r²SCAN gives Bi-substituted InAs (F-43m, 1.56% Bi occupancy on the As site, 2.8×10²⁰ cm⁻³) (ordered array of charge-neutral dopants, undoped lattice constants from r2SCAN+rVV10) (remark: not checked against measurements) an average relative lattice constant change expected on relaxing the supercell of 0.159 %, a linear lattice dilation per unit dopant density of 5.71 Å3 and a calculated change in Eg due only to the lattice strain from the dopants of -0.026 eV. r2SCAN ΔSCF on r2SCAN+rVV10 geometries predicts that a surface Al atom (bonded to 6 Ru and 3 Al, and to C of the adsorbate; level with the adsorbate-free surface's top heavy atom) beside reacted CF (split into C (on Al and Ru) and F (on Al and Ru)) on bare RuAl(110) (coverage 1.00 per nm²) (remark: its lab check passed, but had no case like this; other products may be lower) has an Al 2p3/2 core-level shift with respect to the substrate line of 0.53 eV, an Al 2p3/2 core-level shift excluding final-state screening, relative to the same line of the substrate of 0.70 eV and a final-state contribution to the Al 2p3/2 core-level shift relative to the substrate peak of -0.17 eV. ωB97M-V//PBE0-D3(BJ) gives the gas-phase reaction InBr3 + H2O → InBr2(OH) + HBr (remark: not checked against measurements) a reaction enthalpy at 298 K of 97.9 kJ mol⁻¹, a ΔrG (298 K, 1 bar) of 94 kJ mol⁻¹, a ΔrG (500 K, 1 bar) of 90 kJ mol⁻¹ and a ΔrG (700 K, 1 bar) of 85 kJ mol⁻¹. rev-vdW-DF2 gives the band of the antisymmetric Si-O stretch of O bonded to two Si (mixed with the antisymmetric N-C stretch of CH3 bonded to N; rock of CH3 bonded to N; one mode per cell) at the reacting site after the step O-H* + SiMe2(NMe2)2 → O-SiMe(NMe2)2* + CH4 on amorphous SiO₂ slab bearing 4.1 OH per square nanometer of surface (1.5 nm² surface cell) (remark: not checked against measurements; one small patch, and a learned potential made the glass; the product may have lower forms) a per-cell infrared absorption intensity for light polarized normal to the surface of 200 km/mol. r2SCAN molecular dynamics predicts that the recoil ejection of Cl from the surface of initially bare Cu(110), then modified (added Cl: 1.4 per nm²) (kick along the outward normal to the Cl atom, which has 2 Cl-Cu bonds to the surface and is outermost, 0.72 nm² cell at 0 K) (remark: not checked against measurements; the fragment may still share charge with the slab where its flight was stopped) has an estimated outward kinetic energy of the ejected Cl atom after a recoil of 4.014 eV of 0.12 eV. r2SCAN+rVV10 predicts that OH on NH-terminated TiN(111), with 1 ML NH in the next-layer N sites (molecular adsorbate, areal density 1.08 nm⁻²) (remark: an idealized termination; a bond of the surface opens) has an adsorbate net charge from Bader analysis of -0.62 e, a ΔWF on adsorption of 0.01 eV and an absolute Hirshfeld spin moment of the adsorbate of 0.00 μ_B. DD-PBE0 on HSE06 geometries predicts that a Cu_Si center in silicon (charge -2, spin 1/2, about Cs symmetry, nucleus: Si with 1 Cu at 2.27 Å and 3 Si at 2.33 to 2.37 Å, 3.61 Å from the atom with the most spin, mean of 2 alike) has an integrated spin magnetization in the atom's Voronoi volume of 0.068 electrons. transition-state theory on HSE06-D3(BJ)//r2SCAN+rVV10 predicts that the reaction O-H* + MoO2Cl2 → O-MoO2Cl* + HCl at a full inhibitor layer of acetic acid (bound by AcOH + OH* → C2H3O2* + H2O; 3.9 per nm²), less one molecule per cell, on amorphous Ta2O5 with 4.7 OH per nm² (1.27 nm² cell, gas at 10 Pa) (remark: not checked against measurements; from a constrained structure, not a true saddle; one patch of a glass that a learned potential made; the slab has a lower form; with estimated vibrations) has an Ea(from adsorbed state, 400 °C) in the Arrhenius rate law of 1.46 eV, a log10 k_fwd (k_fwd in s⁻¹, adsorbed reactant) at 400 °C of 2.3 and a log10 of the fraction of impinging molecules that react at 400 °C of -2.3.